Simulation summary

We ran rev-vdW-DF2 on Zr<sub>2</sub>N (zirconium nitride) [#141] (remark: without LO-TO splitting) and found that its highest-frequency Γ mode without LO–TO splitting is 552 1/cm. When VMoS4 [Pm] is calculated with HSE06+D3(BJ) (remark: without LO-TO splitting), the highest-frequency Γ mode without LO–TO splitting is 451 1/cm. We ran PET-MAD-S 1.6 (machine-learned potential) on PbHg<sub>2</sub>ZnSe<sub>4</sub> (lead mercury zinc selenide) [#6] (remark: without LO-TO splitting) and found that its highest-frequency Γ mode without LO–TO splitting is 202 1/cm. When CdPb<sub>2</sub>Zn<sub>2</sub>Se<sub>5</sub> (cadmium lead zinc selenide) [#160] is calculated with DFT-r2SCAN (remark: without LO-TO splitting), the highest-frequency Γ mode without LO–TO splitting is 205 1/cm.